Simulation summary

compound & case & functional & quadrupole coupling eQVzz/h of ¹⁴N [MHz] & net spin on the atom (in its Voronoi cell) [electrons] \\
\hline
β-silicon nitride & Mn-on-Si substitution (Mn_Si), charge -1, spin 2, about Cs symmetry, nucleus: N with 2 Si at 1.67 Å and 1 Mn at 1.93 Å, 1.93 Å from the atom with the most spin, mean of 2 alike & r2SCAN on HSE06 geometries & 0.98 & 0.089 \\